Computed values

According to HSE06, KHgI3 [Pna21] has a calculated least direct gap of 2.88 eV.

At the r2SCAN+rVV10 level, ordered In0.5Ga0.5As0.5P0.5 [R3m] shows a lattice thermal conductivity along a at 300 K by the Boltzmann equation in r2SCAN of 22.57 W/(m K), a lattice thermal conductivity along b at 300 K by the Boltzmann equation in r2SCAN of 22.57 W/(m K), a lattice thermal conductivity along c at 300 K by the Boltzmann equation in r2SCAN of 20.34 W/(m K), a free path beyond which half of the heat is carried at 300 K by the Boltzmann equation in r2SCAN of 238.6 nm, a mean lattice thermal conductivity with one isotope of each element at 300 K by the Boltzmann equation in r2SCAN of 22.01 W/(m K) and a share of the heat-carrying phonons' scattering that is by four-phonon collisions at 300 K by the Boltzmann equation in r2SCAN of 14.0 %.

According to HSE06, Er7In9O24 [R-3] (remark: 4f levels left out) has a calculated band gap of 3.5 eV.

According to r2SCAN+rVV10, BaGa2Te4 [P4/nbm] has a volume of 35 Å³ per atom.

According to r2SCAN+rVV10, Li2CeP2 [P-3m1] has a density of 3.64 g/cm³, an energy above competing phases of 14 meV/atom and a cohesive energy of 4.06 eV/atom. As measured, it has a density of 3.45 g/cm³ (hexagonal, X-ray density, X-ray diffraction).

At the r2SCAN level, the (103) facet of Sc2TcNi [P4/mmm] shows a work function of 3.6 eV.

At the r2SCAN level, the (111) surface of HfTiO4 [Pbcn] shows a surface energy of 1.2 J/m².

According to HSE06, MgTi(BO3)2 [R-3] has a calculated band gap of 4.7 eV.

At the r2SCAN+U level, SrFe2O4 [Pnma] shows a bulk modulus of 170 GPa.

According to HSE06, Sn2O(PO4)2 [Pnma] has a calculated band gap of 4.5 eV.

At the r2SCAN+U level, Li4MoO5 [P-1] shows a share of the positive part of the expansion at 300 K that modes with a negative Grüneisen parameter cancel, by r2SCAN+U of 6 %.

At the PBEsol level, CoCuBe4 [F-43m] shows a density of 5.23 g/cm³, an energy above competing phases of 74 meV/atom and a states at Fermi level of 0.70 per eV per atom.

According to MPB, on r2SCAN+rVV10 with the gap of HSE06, InAl4As5 [I-4] has a shortest wavelength at which a waveguide's dispersion is anomalous of 704 nm.

At the r2SCAN0 level, K2Hf3O6(O2) [P2_1/m] shows a calculated band gap of 6.0 eV.

According to r2SCAN+rVV10, the (10-14) facet of MgGeTe2 [R-3m] has an ionization energy of 4.6 eV.

At the r2SCAN+rVV10 level, YBeGe2 [Cmcm] shows a bulk modulus of 87 GPa.

At the r2SCAN level, Y2O(TeO3)2 [P4_2/ncm] shows a volume of 14 Å³ per atom.

According to r2SCAN, Al2BC [R3m] (no spin) has a density of 2.95 g/cm³, a cohesive energy of 5.09 eV/atom and a states at Fermi level of 0.199 per eV per atom.

According to r2SCAN+rVV10, the (210) facet of NF3 [P2_13] has a surface energy of 0.1 J/m².

At the r2SCAN level, the (21-31) surface of V3B7 [P6/m] shows a work function of 4.3 eV.

At the r2SCAN+rVV10 level, ordered Ge0.5Si0.5Se [P2_1/m] shows a calculated band gap of 0.0 eV.

At the r2SCAN level, Ta2PtC [P63/mmc] shows a volume of 14 Å³ per atom.

According to r2SCAN+U, the (110) facet of TlFeOF2 [P4/mmm] has a surface energy of 0.4 J/m².

At the r2SCAN+rVV10 level, Na3NbO4 [P2/c] shows a formation energy of -2.5 eV per atom.

At the a thermal average over PBEsol's bands (fitted to HSE06's) level, MoS2 [P63/mmc] (carriers: holes) shows a holes' conductivity mass on HSE06's bands of 0.649 mₑ.

At the Boltzmann equation in PET-OMat, on a structure that the potential relaxed and DFT didn't level, Cu2V2O7 [C2/c] (temperature: 300) shows a share of the lattice thermal conductivity that is tunnelling between modes at 300 K by the Boltzmann equation in a learned potential of 32.00 %, a share of the heat-carrying phonons' scattering that is by four-phonon collisions at 300 K by the Boltzmann equation in a learned potential of 23.0 %, a free path beyond which half of the heat is carried at 300 K by the Boltzmann equation in a learned potential of 3.3 nm, a lattice thermal conductivity along a at 300 K by the Boltzmann equation in a learned potential of 1.16 W/(m K), a lattice thermal conductivity along b at 300 K by the Boltzmann equation in a learned potential of 1.77 W/(m K) and a lattice thermal conductivity along c at 300 K by the Boltzmann equation in a learned potential of 2.08 W/(m K).

At the r2SCAN level, Li6BeO4 [C2/c] shows a volume of 8 Å³ per atom.

At the r2SCAN+DMFT at 600 K with no U on the anions, paramagnetic, at long wavelengths level, Ni2O3 [R-3] (double counting: following, bands: r2scan, kelvin: 600, wavelength: 633) shows a long-wave refractive index by DMFT of 4.70.

According to r2SCAN+rVV10, TlSnO3 [Pm-3m] has a spin polarisation of the current, negative for the minority spin of 0.00 %, a root-mean-square Fermi velocity of 4.22 10⁵ m/s, a lowest plasma frequency of any direction of 3.60 eV, a resistivity times mean free path of 17.0 10⁻¹⁶ Ω m², a resistivity times mean free path, along the best axis of 17.0 10⁻¹⁶ Ω m² and a resistivity times mean free path, along the worst axis of 17.0 10⁻¹⁶ Ω m².

At the r2SCAN level, Sc5As4Se [I4/m] shows a volume of 20 Å³ per atom.

At the HSEsol level, AsP4 [Cmc2_1] shows a formation energy of 0.0 eV per atom.

According to r2SCAN, Al5O3N3 [Pmm2] has a lattice thermal conductivity in its best direction at 300 K by the Boltzmann equation in r2SCAN of 142.96 W/(m K).